HSE12 gives Hf2Nb16C15 (P1) (well-separated dopants) a density of states within about 0.4 eV of the Fermi level of 0.239 states/eV per atom.
DFT-r2SCAN gives a Pd_Au center (site 1 of 2) in Sr4Au3Bi (I4/mmm) (1/15 substitution) a density of states within about 0.4 eV of the Fermi level of 0.452 states/eV per atom.
TM gives ZnRu15Si16 (Fm-3m) a density of states within about 0.4 eV of the Fermi level of 0.217 states/eV per atom.
DFT-HSE06 predicts that an In_Ti center (site 1 of 2) in Ni3Ti-type TiPt3 (1/8 substitution) (remark: doubtful: the average over energy may be far from the value at the Fermi level itself, and can even change the other way) has a density of states within about 0.4 eV of the Fermi level of 0.323 states/eV per atom.
HSE12 predicts that a V_Si^{0} center in Zr3TaSi2 (Fmm2) (calculated in a cell of 36 atoms) has a density of states within about 0.4 eV of the Fermi level of 0.352 states/eV per atom.
r2SCAN+D4 gives Ca3MgN (Pm-3m) a density of states within about 0.4 eV of the Fermi level of 0.624 states/eV per atom.
DFT-r2SCAN gives BaGd2CoO5 (Immm) a density of states within about 0.4 eV of the Fermi level of 0.071 states/eV per atom, a spin polarisation near the Fermi level of -61.06 % and a largest spin moment on one atom of 6.918 μB.
HISS predicts that a V_Ag^{0} center (site 4 of 7) in AuAg12Sn3 (Amm2) (calculated in a cell of 32 atoms) has a density of states within about 0.4 eV of the Fermi level of 0.247 states/eV per atom.
AM05 predicts that Pd14CuBi (Amm2) has a density of states within about 0.4 eV of the Fermi level of 1.373 states/eV per atom.
DFT-PBEsol gives Hf substituting for Ti in Ti2Rh4Ni2B (I4/mmm) (1 in 8) a density of states within about 0.4 eV of the Fermi level of 0.547 states/eV per atom.
TM predicts that a V_Ir^{0} center (4-fold site) in NpIr2Si2 (P4/nmm) (calculated in a cell of 40 atoms) (remark: not the ground state) has a density of states within about 0.4 eV of the Fermi level of 0.940 states/eV per atom, a spin polarisation near the Fermi level of 45.21 %, a net spin moment of the cell of 27.87 μB and a largest spin moment on one atom of 3.437 μB.
DFT-r2SCAN gives a neutral Ge-on-Pd antisite in IrPdGe2 (Pmn21) (32-atom cell) a density of states within about 0.4 eV of the Fermi level of 0.259 states/eV per atom.
OFR2 predicts that Ag substituting for Ru in RuCuAl4 (I4/mmm) (1 in 4) has a density of states within about 0.4 eV of the Fermi level of 0.402 states/eV per atom.
r2SCAN+SOC gives a Ga_Rh^{0} center in Rh2Ga5 (P-1) (calculated in a cell of 28 atoms) a density of states within about 0.4 eV of the Fermi level of 0.266 states/eV per atom.
DFT-PBEsol gives a V_Au^{0} center in CaAu2Si2 (I4/mmm) (calculated in a cell of 25 atoms) a density of states within about 0.4 eV of the Fermi level of 0.322 states/eV per atom.
DFT-PBEsol predicts that BaMnAl3 (Pm-3m) has a density of states within about 0.4 eV of the Fermi level of 0.426 states/eV per atom, a shear modulus (Hill average) of 50.57 GPa, a Young's modulus (Hill average) of 123.3 GPa, an elastic constant C11 of 196.4 GPa, an elastic constant C12 of 11.48 GPa and an elastic constant C44 of 32.96 GPa.
HISS predicts that MgZnGa (P-6m2) has a density of states within about 0.4 eV of the Fermi level of 0.248 states/eV per atom.
DFT (LDA) gives NbMo4CuAl2 (Pm) a density of states within about 0.4 eV of the Fermi level of 0.625 states/eV per atom.
DFT-PBEsol predicts that Hg substituting for In in Y5InGa2 (Fmmm) (1 in 4) has a density of states within about 0.4 eV of the Fermi level of 1.038 states/eV per atom.
DFT (LDA) gives Pd2BiO4 (P-1) a density of states within about 0.4 eV of the Fermi level of 0.234 states/eV per atom.
DFT-HSE06 predicts that Ru6GaGe (P-6m2) (remark: doubtful: the average over energy may be far from the value at the Fermi level itself, and can even change the other way) has a density of states within about 0.4 eV of the Fermi level of 0.952 states/eV per atom.
DFT-r2SCAN predicts that Ag3Zn3Al (P63/m) has a density of states within about 0.4 eV of the Fermi level of 0.225 states/eV per atom.
DFT-r2SCAN predicts that C substituting for O in Ti6O (C2/m) (1 in 4) has a density of states within about 0.4 eV of the Fermi level of 0.797 states/eV per atom.
MS-B86bl predicts that Ir7Pt (Fm-3m) has a density of states within about 0.4 eV of the Fermi level of 1.061 states/eV per atom.
DFT-r2SCAN predicts that a V_In^{0} center (next to 2 In, 6 Ni and 1 Sn) in Ni2InSn (Pmm2) (calculated in a cell of 24 atoms) has a density of states within about 0.4 eV of the Fermi level of 0.525 states/eV per atom.
DFT-PBEsol predicts that BaZnGa (Pnma) has a density of states within about 0.4 eV of the Fermi level of 0.645 states/eV per atom.
mBEEF gives Ag2Sn (C2/m) a density of states within about 0.4 eV of the Fermi level of 0.317 states/eV per atom.
HSEsol predicts that a Pd_Pt center (9-fold site) in HfPtAl (P-62c) (1/12 substitution) has a density of states within about 0.4 eV of the Fermi level of 0.284 states/eV per atom.
DFT-PBEsol gives Sb substituting for Sn (4-fold site) in Sr2Ag4GaSn3 (C222) (1 in 9) a density of states within about 0.4 eV of the Fermi level of 0.442 states/eV per atom.
optPBE-vdW predicts that a Ti_V center (site 2 of 2) in V4AuC2S (P-6m2) (1/16 substitution) has a density of states within about 0.4 eV of the Fermi level of 0.655 states/eV per atom.
WC gives TaMoC2 (P3) a density of states within about 0.4 eV of the Fermi level of 0.320 states/eV per atom.
DFT-HSE06 predicts that Mg5GaSn (P4/mmm) has a density of states within about 0.4 eV of the Fermi level of 0.253 states/eV per atom.